DFT results

* trigonal PaGeMoO6 in P-31c, #163: r²SCAN+U per-atom electron population of the occupied Pa(6d) states 1.5, Pa 6d-band center vs. VBM (occupied states) -4.50 eV, per-atom electron population of the occupied Pa(5f) states 1.5, Pa 5f-band center vs. VBM (occupied states) -2.78 eV, per-atom electron population of the occupied Ge(4s) states 0.6, Ge 4s-band center vs. VBM (occupied states) -8.66 eV
* monoclinic RbMnVCl6 in C2, #5: r²SCAN+U+rVV10 shifted to the HSE06 gap principal refractive index at 589 nm (axis inclined 13° to c) 1.73, principal refractive index at 589 nm (13° from a) 1.77, nb(589 nm) 1.77